DFT results

* LaAu₂Zn₂(100) surface (space group I4/mmm), 6.1 Å slab: DFT (r2SCAN) mean distance to the nearest neighbour 2.708 Å, distance between the film's outermost nuclei 4.024 Å, shortest distance between two atoms 2.591 Å
* Fe₂PdNi(100) surface (space group I4/mmm), 5.4 Å slab: DFT (PBEsol) mean distance to the nearest neighbour 2.520 Å, distance between the film's outermost nuclei 3.710 Å, shortest distance between two atoms 2.500 Å
* Mo₂SeTe₃ (space group Cm), nanosheet, number of layers: 1: r²SCAN+rVV10 mean distance to the nearest neighbour 2.625 Å, height between the outermost atoms 3.668 Å, lattice constant a 3.478 Å, lattice constant b 6.020 Å
* MnSi2, (001) film, about 15 Å thick, with Ge for the outermost Si: DFT (PBEsol) mean distance to the nearest neighbour 2.426 Å, height between the outermost atoms 14.05 Å, distance from a replaced site to the nearest atom of the rest of the film 2.645 Å
* CaYTeSe (space group R3m), (11-20) surface, 6.3 Å film: DFT (r2SCAN) mean distance to the nearest neighbour 2.898 Å, distance between the film's outermost nuclei 4.654 Å, shortest distance between two atoms 2.799 Å
* Mn₃Fe, film with its surfaces parallel to the (0001) planes, ~12 Å thick ({0001} of the parent hexagonal lattice), outermost Fe replaced by Ni: DFT (PBEsol) mean distance to the nearest neighbour 2.334 Å, height between the outermost atoms 9.824 Å, distance from a replaced site to the nearest atom of the rest of the film 2.415 Å
* ZnO (zinc(II) oxide) (space group I4cm), (110) surface plane, 13.5 Å slab: hybrid DFT (HSE06) mean distance to the nearest neighbour 1.902 Å, distance between the film's outermost nuclei 11.94 Å, shortest distance between two atoms 1.846 Å
* GeSi₈C(112̄0) surface (space group R3m), 3.7 Å slab: DFT (PBEsol) mean distance to the nearest neighbour 2.155 Å, distance between the film's outermost nuclei 2.694 Å, shortest distance between two atoms 1.819 Å
* CaNiGa₂(001) surface (space group Cmcm), 10.3 Å slab: DFT (r2SCAN) mean distance to the nearest neighbour 2.495 Å, distance between the film's outermost nuclei 9.267 Å, shortest distance between two atoms 2.368 Å
* FePtPdNi (space group I-4m2), (100) surface, 5.7 Å film: DFT (PBEsol) mean distance to the nearest neighbour 2.568 Å, distance between the film's outermost nuclei 3.832 Å, shortest distance between two atoms 2.517 Å
* HoRh₂B₂C(100) surface (space group I4/mmm), 3.7 Å slab: DFT (PBEsol) (remark: not the ground state) mean distance to the nearest neighbour 1.827 Å, distance between the film's outermost nuclei 1.900 Å, shortest distance between two atoms 1.476 Å
* Zr₂SSeTe₂ (space group Pm), nanosheet, number of layers: 1: r²SCAN+D3(BJ) mean distance to the nearest neighbour 2.697 Å, height between the outermost atoms 3.357 Å, lattice constant a 3.870 Å, lattice constant b 6.693 Å
* Mg4Pt2GaSi (space group P-6m2), (11-20) surface, 6.5 Å film: DFT (r2SCAN) mean distance to the nearest neighbour 2.607 Å, distance between the film's outermost nuclei 4.736 Å, shortest distance between two atoms 2.333 Å
* Ru₅Ir₄(100) surface (space group I4/mmm), 16.1 Å slab: DFT (r2SCAN) mean distance to the nearest neighbour 2.614 Å, distance between the film's outermost nuclei 14.60 Å, shortest distance between two atoms 2.537 Å
* KAgF6 (space group R-3m), (11-20) surface, 7.7 Å film: hybrid DFT (HSE06) mean distance to the nearest neighbour 1.995 Å, distance between the film's outermost nuclei 6.635 Å, shortest distance between two atoms 1.871 Å
* Zr3NbAl2C2 (space group P3m1), (11-20) surface, 8.1 Å film: DFT (r2SCAN) mean distance to the nearest neighbour 2.305 Å, distance between the film's outermost nuclei 6.665 Å, shortest distance between two atoms 2.064 Å
* MgLa₂Co₂(100) surface (space group C2/m), 8.7 Å slab: DFT (r2SCAN) mean distance to the nearest neighbour 2.555 Å, distance between the film's outermost nuclei 6.719 Å, shortest distance between two atoms 2.177 Å
* CsRhSe₂(112̄0) surface (space group P3̄m1), 11.6 Å slab: DFT (r2SCAN) mean distance to the nearest neighbour 2.706 Å, distance between the film's outermost nuclei 11.57 Å, shortest distance between two atoms 2.363 Å
* TiNi₄Cu₃(100) surface (space group I4/mmm), 3.6 Å slab: DFT (r2SCAN) mean distance to the nearest neighbour 2.389 Å, distance between the film's outermost nuclei 2.327 Å, shortest distance between two atoms 2.377 Å
* Rb₃O₄F(110) surface (space group I4/mmm), 11.4 Å slab: DFT (r2SCAN) mean distance to the nearest neighbour 2.020 Å, distance between the film's outermost nuclei 8.633 Å, shortest distance between two atoms 1.324 Å
* PuIr₂Si₂(100) surface (space group P4/nmm), 4.1 Å slab: DFT (PBEsol) (remark: not the ground state) mean distance to the nearest neighbour 2.458 Å, distance between the film's outermost nuclei 2.462 Å, shortest distance between two atoms 2.341 Å
* CoPtCuAl₅(110) surface (space group P4mm), 4.0 Å slab: DFT (r2SCAN) mean distance to the nearest neighbour 2.517 Å, distance between the film's outermost nuclei 2.445 Å, shortest distance between two atoms 2.451 Å
* CaTi₂N₃(010) surface (space group Immm), 4.1 Å slab: DFT (r2SCAN) mean distance to the nearest neighbour 2.023 Å, distance between the film's outermost nuclei 2.223 Å, shortest distance between two atoms 1.902 Å
* Ca2Ni3CuSi2 (space group P3m1), (11-20) surface, 9.9 Å film: DFT (r2SCAN) mean distance to the nearest neighbour 2.424 Å, distance between the film's outermost nuclei 8.365 Å, shortest distance between two atoms 2.236 Å
* SrTiNiAs2 (space group I-4m2), (100) surface, 7.9 Å film: DFT (r2SCAN) mean distance to the nearest neighbour 2.546 Å, distance between the film's outermost nuclei 8.701 Å, shortest distance between two atoms 2.311 Å
* CdCN₂ (cadmium cyanamide) (space group I4̄2d), (110) surface plane, 10.3 Å slab: DFT (PBEsol) mean distance to the nearest neighbour 1.452 Å, distance between the film's outermost nuclei 8.544 Å, shortest distance between two atoms 1.204 Å
* ZrTiTe₃(010) surface (space group P2₁/m), 5.7 Å slab: DFT (r2SCAN) mean distance to the nearest neighbour 2.722 Å, distance between the film's outermost nuclei 4.654 Å, shortest distance between two atoms 2.582 Å
* FeNi₂(101̄0) surface (space group P6̄2m), 5.9 Å slab: DFT (PBEsol) mean distance to the nearest neighbour 2.358 Å, distance between the film's outermost nuclei 4.012 Å, shortest distance between two atoms 2.333 Å
* BaMnPtO₆(112̄0) surface (space group P312), 5.1 Å slab: DFT (r2SCAN) mean distance to the nearest neighbour 1.873 Å, distance between the film's outermost nuclei 4.729 Å, shortest distance between two atoms 1.624 Å
* Y₃Ru₂Ge₄(010) surface (space group C2/m), 8.6 Å slab: DFT (r2SCAN) mean distance to the nearest neighbour 2.584 Å, distance between the film's outermost nuclei 6.688 Å, shortest distance between two atoms 2.344 Å
* Ni₂AuIn₂(100) surface (space group P4/mbm), 6.9 Å slab: DFT (r2SCAN) mean distance to the nearest neighbour 2.559 Å, distance between the film's outermost nuclei 5.508 Å, shortest distance between two atoms 2.412 Å
* ZrRuIrAl (space group F-43m), (110) surface, 4.4 Å film: DFT (r2SCAN) mean distance to the nearest neighbour 2.605 Å, distance between the film's outermost nuclei 2.460 Å, shortest distance between two atoms 2.597 Å